[DFT-r2SCAN] amorphous InGaZnO4 of low density (5.24 g/cm³), O atom (bonded to 3 In and 1 Zn at 1.98 to 2.23 Å), defect-free, quenched sample 1 (remark: such values missed their lab check; a learned potential made the glass): ¹⁷O QCC (C_Q) = -2.34 MHz, quadrupolar asymmetry parameter η_Q = 0.61